Simulation summary

| Formula | System | Theory | Remark | Result |
|---|---|---|---|---|
| H3PO4-assisted hydrolysis of the Si–N bond in the SiBN cluster model Si(NH2)3-NHBH2 in aqueous solution | with 3 extra explicit water molecules and 1 M etchant, via an associative route | PBE0-D3(BJ)/SMD//B3LYP-D4 | this method missed its lab check | fourth-TS Gibbs energy measured from the separated reactants, Si-O forms and H transfer, 25 °C -19.0 kJ mol⁻¹; ΔG(INT4) vs. separated reactants (adduct, 25 °C) -90.0 kJ mol⁻¹; Gibbs energy change from the isolated reactants to the fifth transition state (H transfer) at 25 °C -23.7 kJ mol⁻¹; free-energy difference at 25 °C (fifth intermediate, an adduct, minus separated reactants) -24.5 kJ mol⁻¹; ΔG(TS6, Si–N cleavage) vs. separated reactants at 25 °C -9.9 kJ mol⁻¹; Gibbs free energy of the product complex relative to the separated reactants at 25 °C -124.5 kJ mol⁻¹ |
| slab model of the orthorhombic Pca21 ZrO2 (001) surface (free-standing, 6 cation layers) | polar axis along c, 1×2 supercell, positive face with 2 added OH⁻ and negative face with 2 added H⁺, 1 substitutional Al on Zr and 1 substitutional F on O per 53 Å² cell, dopants in the outermost cation plane on the positive side | r2SCAN on r2SCAN+rVV10 geometries | not checked against measurements | solution energy per Al, taking up corundum and HF and giving off monoclinic ZrO2 and H2O -1.234 eV per Al |
| amorphous InGaZnO4 with 6.9 OH per nm² | surface Zn atom (bonded to 4 O; 2.6 Å below the adsorbate-free surface's top heavy atom) beside the adsorbed product of the step O-BCl2* + H2O → O-BCl(OH)* + HCl (earlier: BCl3 binds at O-H and loses Cl as HCl), coverage 0.86 per nm² | HSE06 ΔSCF on r2SCAN+rVV10 geometries | its lab check passed, but had no case like this; one small patch, and a learned potential made the glass; the surface is metastable, as it has a lower form; the product may have lower forms | Zn 2p3/2 BE shift from the substrate signal 0.22 eV |
| vacant O site near the amorphous Al2O3/monolayer MoS2 interface | distance to interface 1 = 2.1 Å, in a-Al2O3, Al coordination number 3 | HSE06+D3(BJ) | one site in one model | M_tot (spin) for charge state 0 0.00 μB; minimum aluminum–aluminum separation across the vacancy in the 0 charge state 2.90 Å |
| the reaction Ir(CH2CHCH2)(CO)3* → Ir(CH2CCH2)(CO)3* + H* on Ir(111) precovered with 3.1 CH2CHCH2 per nm² | 1.61 nm² cell | optB88-vdW//rev-vdW-DF2 | the same calculation in rev-vdW-DF2 missed its lab check on clean surfaces' barriers; the barrier may be far too high, as the path may not begin at the reactant's lowest pose | saddle-point energy with respect to the gaseous reactant -2.33 eV; transition-state destabilisation relative to the clean surface, both energies referenced to the gas (positive = less stable) 0.95 eV |
| extra Y atom in amorphous SiO2 with one OH group per six Si | EF = (E_VBM + E_CBM)/2 | r2SCAN+rVV10 on r2SCAN geometries | not checked against measurements; the glass is a bond-switching model | most stable charge state 1 e |
| Pb-doped InP (F-43m, 3.1×10²⁰ cm⁻³, 1.56% of In sites substituted) | neutral dopant repeated periodically, cell clamped at the dopant-free r2SCAN+rVV10 lattice, SO coupling ignored | r2SCAN meta-GGA | not checked against measurements | conduction electron group velocity as a fraction of the undoped band's at the filling level for one electron per dopant atom, corrected for folding by the dopant superlattice 0.99; spectral weight of the unfolded conduction band at the level corresponding to one electron per dopant 89 %; relative Pb weight in conduction-band states at the one-electron-per-dopant filling level 0.4 %; percentage contribution of the replaced atom to the undoped conduction band, at the level it would fill to if each dopant gave one electron 0.9 % |
| Mn ad-cluster of 4 atoms on Ag(111) | not reacted with the substrate | RPBE | the same calculation in r2SCAN+rVV10 missed its lab check | energy change on going from the flat-lying to the heaped or upright form 0.36 eV |